DFT results

Formula & Space group & Functional & Formation energy [eV per atom] \\
\hline
IrPtCuAl & F-43m & r²SCAN & -0.58 \\